DFT results

* beta-carborundum, Cr_{i} center, charge state +1, 5 unpaired electrons: HSE06 on-site IFC of Cr (isotropic) 26.1 eV/Å²